Simulation summary

Within DFT-r2SCAN, a (11-20) slab of rhombohedral ordered In0.25Ga0.75P0.75As0.25 [R3m] (d_slab = 5.9 Å) is found to have an electron affinity (EA) of 4.8 eV.
Within LDA+U, a neutral Li_i center in cubic O4 Si1 Ti1 [F-43m] (periodic cell with 24 atoms) is found to have a net spin magnetic moment per cell of 1 μB and a highest spin magnetic moment among all atomic sites of 0.244 μB.
A neutral Va_Se center in cubic Ni3 Se4 V1 [P-43m] (periodic cell with 32 atoms) was studied in DFT-r2SCAN, where its near-Fermi-level density of states (DOS, window half-width ≈ 0.4 eV) equals 0.766 states/eV per atom.
Within DFT-HSE06, Cr substituting for V in MgV2P2O10 [C2/m] (1 in 6) (remark: doubtful) is found to have a calculated largest gap near E_F of 2.532 eV.
Within DFT-r2SCAN, a (001) slab of monoclinic B3 Fe4 [C2/c] (d_slab = 7.4 Å) is found to have a magnetization M of 1.2 μB/atom.
A (100) slab of orthorhombic Co5 V1 [Cmmm] (d_slab = 8.7 Å) was studied in DFT-r2SCAN (remark: doubtful: it includes the strain energy of another functional's geometry), where its surface energy equals 2.5 J/m2.
A neutral Vac_Ni center (site 3 of 4) in tetragonal Fe2 Ni9 Ta1 [P4/mmm] (periodic cell with 48 atoms) was studied in DFT-PBEsol, where its average outward breathing displacement of the defect's nearest neighbours equals -0.024 Å and its largest host-atom relaxation distance equals 0.037 Å.
A (11-20) slab of trigonal Be1 Mg1 Te4 Zn2 [P3m1] (d_slab = 10.6 Å) was studied in HISS, where its calculated E_g^dir equals 3.354 eV.
Within MS0, tetragonal Au5 Cu1 Mn1 [P4/mmm] is found to have a near-Fermi-level density of states (DOS, window half-width ≈ 0.4 eV) of 0.245 states/eV per atom, a DOS spin polarization near E_F of -3.95 % and a highest spin magnetic moment among all atomic sites of 4.329 μB.
Within DFT-PBEsol, triclinic Al7 As1 P4 Sb2 [P1] is found to have an average ε_∞ of 9.870 and a directionally averaged long-wavelength refractive index of 3.142.
Within r2SCAN+SOC, a neutral B_i center in tetragonal La2 Nb2 O5 S2 [I4/mmm] (33-atom host supercell, chemical potentials taken from the elemental phases) (remark: doubtful: it includes the strain energy of another functional's geometry) is found to have a defect formation energy of 1.1 eV.
Within DFT-HSE06, monoclinic Ba1 Cu1 Sb1 Se3 [P21/m] is found to have a calculated E_g^dir of 1.363 eV.